Calculated properties

According to GGA-PBE, AlB2N2P [P3m1] (+1.5% biaxial strain in the (0001) plane, other dimensions held) has an energy difference ΔE with respect to the unstrained lattice of 6.042 meV per atom and an average in-plane stress (tensile positive) of 6.516 GPa. At the MEAM (force field) level, rock-salt TiN [Fm-3m] (+0.8% uniaxial strain along [111]) shows an energy difference ΔE with respect to the unstrained lattice of 0.872 meV per atom and a uniaxial normal stress (compression negative) of 3.662 GPa. According to MACE-MPA-0 (machine-learned potential), intermetallic Pt2Al3 [No. 164] (biaxially strained by -3% in the (0001) plane) has an energy difference ΔE with respect to the unstrained lattice of 22.96 meV per atom and an average in-plane stress (tensile positive) of -7.629 GPa. At the LDA level, ordered Ga0.5Al0.5Sb [No. 115] (biaxially strained by +1.5% in the (001) plane) shows an energy difference ΔE with respect to the unstrained lattice of 3.474 meV per atom and an average in-plane stress (tensile positive) of 1.294 GPa.